Simulation summary

| Compound | System | Method | Remark | Result |
|---|---|---|---|---|
| Si3H8* → SiH3SiHSiH3* + H* on the Ni-terminated (100) surface of δ-Ni2Si (b < a < c setting) with 2.9 PF3/nm² preadsorbed | slab area 1.05 × 10⁻¹⁴ cm² per cell | rev-vdW-DF2 | this method missed its lab check on clean surfaces' barriers; the layer rearranges into a higher form than its reference, and a lower one may exist; an adsorbate has partly split | reverse activation barrier from the separately adsorbed products 0.49 eV |
| HCOOH* dissociation to HCO* + OH* on Ru(0001) with 1.3 chd/nm² preadsorbed | 1.59 nm² cell, chd: 1,3-cyclohexadiene | rev-vdW-DF2 | this method missed its lab check on clean surfaces' barriers; an adsorbed state may be short-lived; the search may have missed a lower arrangement of the layer | reverse activation barrier from the separately adsorbed products 0.73 eV |
| cleavage of SiH3Cl* into SiH2Cl* + H* on a tetragonal MoSi2(112) slab terminated by Si and pre-covered by 1.8 C6H6 per nm² | slab area 1.65 × 10⁻¹⁴ cm² per cell | r²SCAN+rVV10//rev-vdW-DF2 | the same calculation in rev-vdW-DF2 missed its lab check on clean surfaces' barriers; an adsorbed state may be short-lived; DFT didn't follow the whole path | reverse activation barrier from the separately adsorbed products 1.17 eV |
| the reaction N2H4* → 2 NH2* on Mo(321) precovered with 10.8 F per nm² | 1.11 nm² cell | rev-vdW-DF2 | this method missed its lab check on clean surfaces' barriers | reverse activation barrier from the separately adsorbed products 2.72 eV; energy of the transition state less that on the clean surface, both relative to the gas 1.10 eV |
| the reaction HCOOH* → HCO* + OH* on Ir(111) precovered with 1.9 (MeCp) per nm² | 1.61 nm² cell | RPBE//rev-vdW-DF2 | - | reverse activation barrier from the separately adsorbed products 0.40 eV |
| Co(CO)3* dissociation to Co(CO)2* and CO* on the Si-terminated CoSi2(111) surface at a precoverage of 2.7 Co nm⁻² | slab area 1.12 × 10⁻¹⁴ cm² per cell | r²SCAN+rVV10//rev-vdW-DF2 | the same calculation in rev-vdW-DF2 missed its lab check on clean surfaces' barriers; may include the slab's own magnetism; the program warned about an electronic state | reverse activation barrier from the separately adsorbed products 0.25 eV |
| H loss from adsorbed SiH2I2 to give SiHI2* and H* on the Ni/Si termination of NiSi(111) after preadsorption of 6.9 Cl atoms nm⁻² | slab area 1.16 × 10⁻¹⁴ cm² per cell | r²SCAN+rVV10//rev-vdW-DF2 | the same calculation in rev-vdW-DF2 missed its lab check on clean surfaces' barriers; the layer rearranges into a higher form than its reference, and a lower one may exist | reverse activation barrier from the separately adsorbed products 0.73 eV |